rutile IrO2, sheared by +2.25% between the [110] and [001] axes / PET-OMat-S (machine-learned potential) / E(ε) − E(0) 1.715 meV per atom / τ 2.273 GPa
CsCl-type YSb (Pm-3m) / r²SCAN (remark: doubtful) / average Fermi velocity 3.542 10⁵ m/s
Ta4FeP (P4/mcc), -1.2% biaxial strain in the (001) plane / PBEsol+DMFT / long-time d-shell moment in the paramagnet (maximum over sites) 0.183 μB / instantaneous d-shell moment (maximum over sites) 1.716 μB / mass enhancement factor 1.071
chalcopyrite ZnSiAs2 (I-42d), (110) biaxial strain, ε = -2.4% / PET-OMat-S+D3(BJ) (machine-learned potential) / E(ε) − E(0) 11.97 meV per atom / mean biaxial stress (tension positive) -3.735 GPa
Al6Ag2NiMo (Amm2) / PBEsol / computed bandgap 0.00 eV
GaBa2Sb2 (Cmc21) / PET-MAD-S 1.6 (machine-learned potential) / formation energy per atom -0.96 eV per atom
GaAl3B2N6 (P3m1) / r²SCAN / effective mass of electrons 0.40 m₀
NiPt2Hf3Si3 (P3m1) / HSE06 / effective mass of electrons 0.87 m₀
Cd2SeTe (P4/nmm) / r²SCAN+rVV10 / formation energy per atom -0.49 eV per atom
LiAgHgSnS3Te (Cm) / PET-OMat-S (machine-learned potential) / formation energy per atom -0.41 eV per atom
PdPt2Ni2Ru (P4/mmm), (001) biaxial strain, ε = -2% / LDA / magnetic moment per atom 0.18 μB/atom
C26H26I2N2S3 (P-1) / rVV10 / bulk elastic modulus 15 GPa
AlGa2P3 (F222) / r²SCAN-L / computed bandgap 0.00 eV
Rb2SbSeCl5 (I4mm) / PBEsol+U (remark: doubtful: the gap is so narrow that the bands may be inverted) / effective mass of electrons 0.41 m₀
VTe2 (P63mc), P = 0.5 GPa / HSE06 / computed bandgap 0.00 eV
SnCdP2 (P-4m2) / HSE06 / computed minimum vertical band gap 0.760 eV / median energy of optical transitions 4.522 eV; vs lab value: SnCdP2 (chalcopyrite, I-42d): band gap 1.17 eV (298 K, direct)